First-principles data

| formula | symmetry | method | atomic volume [Å^3/atom] |
|---|---|---|---|
| InAlTe2 | R-3m | GGA-PBEsol | 28.0 |